Computed values

We ran B2GP-PLYP-D3(BJ)//ωB97X-D3(BJ) on the gas-phase reaction e + As(SiH3)2 → SiH3⁺ + As(SiH3) + 2e (remark: not checked against measurements) and found that its thermochemical reaction threshold ΔE(0 K) is 10.67 eV. When an O atom (neighbours Ga at 1.91 Å (which has 4 O), Zn at 1.92 Å (4 O), Ga at 1.94 Å (4 O), Zn at 2.43 Å (4 O); 2.71 Å from the defect) at an O vacancy (charge +2; the missing O was bonded to 2 In and 2 Zn; nearest metals In at 2.0 Å, Zn at 2.2 Å, Zn at 2.3 Å, Ga at 3.4 Å and Ga at 3.8 Å) in amorphous InGaZnO4 of low density (5.24 g/cm³) is calculated with r²SCAN ΔSCF (remark: not checked against measurements; a learned potential made the glass; includes a lasting rearrangement of the glass; without the cell's charged background, about 0.2 eV higher per unit of positive charge), the O 1s chemical shift in binding energy, referenced to the average of all O sites in the defect-free film is 0.81 eV. We ran ωB97X-D3(BJ) on gaseous GaH(OEt) (name: ethoxohydridogallium) and found that its zero-point energy correction is 2.068 eV. When Si_Ga–V_Ga in beta-Ga2O3 (C2/m, #12) (charge -1, spin 1/2, on the Ga site with 4 O at a mean 1.84 Å and the Ga site with 4 O at a mean 1.84 Å, about Cs symmetry, nucleus: Ga with 6 O at 1.91 to 2.05 Å, 2.05 Å from the atom with the most spin, mean of 2 alike) is calculated with r²SCAN on HSE06 geometries (remark: this charge is never the stable one; the isotropic part lacks core polarization; in a test radical the isotropic part was over 25% off the all-electron value), the isotropic hf interaction constant a of ⁶⁹Ga is -87.9 MHz and the anisotropic part (A∥ − a_iso)/2 of the ⁶⁹Ga hyperfine interaction is 0.90 MHz. When the aqueous reaction HF + Si(OH)3(OSi(OSiH3)3) → SiF(OH)3 + Si(OH)(OSiH3)3 (undissociated molecules at 1 mol/L in pure water, no explicit solvent) is calculated with r²SCAN-D4/SMD//B3LYP-D4 (remark: checked against only a few measurements; the continuum hydrates HF too weakly), the reaction free energy at 25 °C is -32.6 kJ/mol. We ran rev-vdW-DF2 on the band of the up-and-down vibration of H bonded to three Ru (one mode per cell) at the reacting site after the step EtSH → SEt* + H* (EtSH dissociates at a bond to H) on pristine Ru(0001) (lateral cell size 1.0 nm²) (remark: not checked against measurements; the product may have lower forms) and found that its absolute IR intensity A per cell (E-field perpendicular to the surface) is 0.0 km/mol. When clean monoclinic HfO2(-111) substrate after XeF2 adsorption (coverage 0.76 per nm², reacted: split into Xe (on Hf) and 2 × F (on Hf), 2 Xe-F bonds opened) is calculated with HSE06-D3//r²SCAN+rVV10 (remark: not checked against measurements; other products may be lower), the reactive adsorption energy from the gas (negative if exothermic) is -2.83 eV. We ran PW6B95-D3(BJ)//ωB97X-D3(BJ) on the gas-phase reaction MoOF4 + Si(NH2)4 → MoO(NHSi(NH2)3)F3 + HF (second reactant: a molecular model of an amino group; surface modeled: silicon nitride) (remark: not checked against measurements; part of the path wasn't followed, so the barrier may be higher) and found that its activation enthalpy ΔH‡ at 298 K for the singlet pathway from isolated reactants is 19.3 kJ/mol. When C_Si–H_i in beta-Si3N4 (μ_tot(q = -1) = 0 μB, μ_tot(q = -2) = 1 μB) is calculated with HISS + one-dimensional multiphonon theory with HSE06 coupling (remark: it has rearranged away from the named sites; one charge is never the lowest (negative U); one vibration describes it poorly; from an extrapolated curve; such values missed their lab check badly, and real capture can be far faster), the direct multiphonon electron capture cross-section at 300 K, charge state -1 is 4.5e-23 cm². When the reaction H(g) → H(surface) on H-saturated Si(110) (one H bonded to each top Si atom) after 9.6 H per nm² has been adsorbed (lateral cell area of 1.25 nm²) is calculated with rev-vdW-DF2//r²SCAN+rVV10 (remark: r2SCAN+rVV10 missed its lab check on metals; a rebuilt layer, which a real surface needn't reach), the mean differential reaction energy over the range from zero to this coverage is -2.33 eV. When the Li-Ba-Bi compound Li4Ba3Bi4 (Immm, #71) (r2SCAN-optimized geometry with lattice parameters a < b < c) is calculated with r²SCAN + Boltzmann transport with a constant mean free path (remark: this method missed its lab check; without dispersion, so weakly bound layers or chains may lie too far apart; so anisotropic that a polycrystal's value can lie far from the mean), the ordinary low-field Hall coefficient RH for B ∥ a at 295 K (negative for electrons) is 52.2 ×10⁻¹⁰ m³/C, the ordinary Hall coefficient for B ∥ b and ωcτ ≪ 1 at 295 K (RH < 0 for electrons) is 306 ×10⁻¹⁰ m³/C, the low-field ordinary Hall coefficient RH at 295 K for B ∥ c is 23.3 ×10⁻¹⁰ m³/C and the ordinary Hall coefficient R0 in the weak-field limit at 295 K, averaged over directions (negative for electron-like carriers) is 127 ×10⁻¹⁰ m³/C. We ran LAK ΔSCF on r²SCAN geometries on an O atom (neighbours Ga at 1.84 Å (which has 5 O), Zn at 1.96 Å (4 O), In at 2.09 Å (6 O)) in amorphous InGaZnO_x (In/Ga/Zn molar ratio 1/1/2) (quenched sample no. 1, free of defects) (remark: not checked against measurements; a learned potential made the glass) and found that its O 1s chemical shift in binding energy, referenced to the average of all O sites in the defect-free film is -0.25 eV. When gaseous TiF(NH2) (name: amidofluorotitanium) is calculated with ωB97M-V without VV10//ωB97X-D3(BJ) (remark: not checked against measurements), the mean static electronic polarisability is 9.74 Å³. We ran r²SCAN on HSE06 geometries on B_Si–Ge_Si in α-quartz SiO2 (P3_221, #154) (charge +1, spin 1, about C1 symmetry, nucleus: O with 1 B at 1.46 Å and 1 Si at 1.69 Å, with the most spin) (remark: HSE06, which gave the structure, may spread the hole too far; in a test radical the isotropic part was over 25% off the all-electron value) and found that its ¹⁷O isotropic hyperfine coupling constant is -29.6 MHz and its uniaxial hyperfine constant b of the oxygen-17 nucleus (A∥ = a + 2b) is -38.8 MHz. We ran ωB97X-D3(BJ) on gaseous SiF2(OEt) (name: ethoxodifluorosilicon) and found that its zero-point energy correction is 2.103 eV. When scission of surface-bound C2H5 into surface-bound CH3 and CH2 on Mo(321) is calculated with RPBE//rev-vdW-DF2 (remark: not checked against measurements), the reaction energy for separately adsorbed reactants and products is -0.14 eV.